compound & system & functional & remark & result \\
\hline
polar Pca2₁ phase of HfO$_2$ with 6.25 cat.% Tm and compensating vacancies on 1.56% of O sites & unstressed, disorder represented by a single Hf$_{30}$Tm$_2$O$_{63}$ quasirandom cell & r2SCAN+rVV10 & - & volume/cation 33.42 Å3; mean anion polar displacement (fluorite reference) 0.273 angstrom \\
polar Pca2₁ phase of Hf$_{0.5}$Zr$_{0.5}$O$_2$ with 3.12 cat.% Mg and compensating vacancies on 1.56% of O sites & (001)-oriented film at +1% epitaxial strain, biaxial, one Zr$_{16}$Hf$_{15}$MgO$_{63}$ special quasirandom structure, uniform switching through the t-phase & r2SCAN+rVV10 & - & transition-state volume per cation 33.99 Å3; calculated energy band gap (at the transition state) 4.5 eV \\
polar Pca2₁ phase of Hf$_{0.5}$Zr$_{0.5}$O$_2$ with 3.12 cat.% Sr and compensating vacancies on 1.56% of O sites & in-plane lattice fixed to the polar phase's (001) plane at +3% biaxial strain, most stable orientation of this phase, one Zr$_{16}$Hf$_{15}$SrO$_{63}$ special quasirandom structure & r2SCAN+rVV10 & - & volume/cation 34.94 Å3; average in-plane normal stress, (σ$_1$ + σ$_2$)/2, tension positive 8.1 GPa \\
(Mg, Hf) co-doped layered hexagonal Al$_{0.75}$Sc$_{0.25}$N with 8.33% Mg and 8.33% Hf on the cation sites, layers held flat & unstressed, disorder represented by a single Al$_{28}$Sc$_{12}$Hf$_4$Mg$_4$N$_{48}$ quasirandom cell & r2SCAN+rVV10 & - & volume/cation 22.34 Å3; c/a ratio 1.251 \\
centrosymmetric orthorhombic Pbcn HfO$_2$ with Sr on 3.12% of the cation sites, O vacancies compensating the dopants on 1.56% of the O sites and uncompensated O vacancies on 3.12% of the O sites & unstressed, disorder represented by a single Hf$_{31}$SrO$_{61}$ quasirandom cell & r2SCAN+rVV10 & an electronic state is unsure & volume/cation 36.20 Å3 \\
polar orthorhombic (Pca21) HfO$_2$ with Si on 3.12% of the cation sites and Sn on 3.12% of the cation sites & unstressed, one Hf$_{30}$SiSnO$_{64}$ SQS, uniform polarization inversion, SA-type oxygen displacement across the cation planes, Pbcm structure on the path & r2SCAN+rVV10 & - & transition-state volume per cation 32.31 Å3; calculated energy band gap (at the transition state) 4.3 eV \\
polar orthorhombic (Pca21) HfO$_2$ with La on 6.25% of the cation sites and P on 6.25% of the cation sites & unstressed, disorder represented by a single Hf$_{28}$La$_2$P$_2$O$_{64}$ quasirandom cell & r2SCAN+rVV10 & the polar phase is strongly distorted & volume/cation 34.31 Å3; mean anion polar displacement (fluorite reference) 0.206 angstrom \\
(Zn, Sn) co-doped layered hexagonal GaN with 4.17% Zn and 4.17% Sn on the cation sites, layers held flat & unstressed, disorder represented by a single Ga$_{44}$Zn$_2$Sn$_2$N$_{48}$ quasirandom cell & r2SCAN+rVV10 & - & volume/cation 22.54 Å3; c/a ratio 1.426 \\
layered hexagonal (held flat) ZnO with Be on 25% of the cation sites & clamped to the wurtzite phase's (0001) plane at -1% biaxial strain, one quasi-random Zn36Be12O48 cell & r2SCAN+rVV10 & - & volume/cation 20.84 Å3; c/a ratio 1.684; average in-plane normal stress, (σ$_1$ + σ$_2$)/2, tension positive -14.2 GPa \\
polar Pca2₁ phase of ZrO$_2$ with 6.25 cat.% Sr and compensating vacancies on 3.12% of O sites & film orientation (001), biaxial strain 0%, one Zr$_{30}$Sr$_2$O$_{62}$ SQS, switching path: uniform, via Pbcm, oxygen through the cation planes & r2SCAN+rVV10 & - & transition-state volume per cation 33.84 Å3; calculated energy band gap (at the transition state) 3.8 eV \\
planar-constrained hexagonal h-GaN with 8.33% of the cations replaced by In & wz (0001) in-plane lattice, ε$_∥$ = +3%, 1 SQS, Ga$_{44}$In$_4$N$_{48}$ & r2SCAN+rVV10 & - & volume/cation 22.75 Å3; c/a ratio 1.458; average in-plane normal stress, (σ$_1$ + σ$_2$)/2, tension positive -4.0 GPa \\
N-doped antipolar Pbca Hf$_{0.5}$Zr$_{0.5}$O$_2$ (3.12% of anion sites) with charge-compensating vacancies on 1.56% of the O sites & in-plane lattice fixed to the polar phase's (111) plane at -2% biaxial strain, most stable orientation of this phase, one Hf$_{16}$Zr$_{16}$O$_{61}$N$_2$ special quasirandom structure & r2SCAN+rVV10 & - & volume/cation 32.79 Å3; average in-plane normal stress, (σ$_1$ + σ$_2$)/2, tension positive -7.5 GPa \\
(Zn, Zr) co-doped layered hexagonal AlN with 8.33% Zn and 8.33% Zr on the cation sites, layers held flat & wz (0001) in-plane lattice, ε$_∥$ = -3%, 1 SQS, Al$_{40}$Zn$_4$Zr$_4$N$_{48}$ & r2SCAN+rVV10 & - & volume/cation 19.61 Å3; c/a ratio 1.566; average in-plane normal stress, (σ$_1$ + σ$_2$)/2, tension positive -46.8 GPa \\
polar orthorhombic (Pca21) ZrO$_2$ with La on 6.25% of the cation sites and Mo on 3.12% of the cation sites & 0 GPa, one Zr$_{29}$La$_2$MoO$_{64}$ quasirandom supercell, spatially uniform +P to −P switching, tetragonal pathway & r2SCAN+rVV10 & - & transition-state volume per cation 34.82 Å3; calculated energy band gap (at the transition state) 2.6 eV \\
Mg/Si co-substituted wurtzite Al$_{0.67}$Sc$_{0.33}$N with cation-site fractions of 4.17% Mg and 4.17% Si & unstressed, one Al$_{28}$Sc$_{16}$Si$_2$Mg$_2$N$_{48}$ SQS, uniform polarity inversion across the flat-layer hexagonal state & r2SCAN+rVV10 & - & transition-state volume per cation 22.06 Å3; saddle-point c/a ratio 1.289; calculated energy band gap (at the transition state) 2.1 eV \\
yttrium-doped HfO$_2$, antipolar orthorhombic phase (Pbca), 6.25% of cation sites doped, 1.56% of oxygen sites vacant as compensation & in-plane lattice fixed to the polar phase's (111) plane at -3% biaxial strain, most stable orientation of this phase, one Hf$_{30}$Y$_2$O$_{63}$ special quasirandom structure & r2SCAN+rVV10 & - & volume/cation 32.19 Å3; average in-plane normal stress, (σ$_1$ + σ$_2$)/2, tension positive -13.0 GPa \\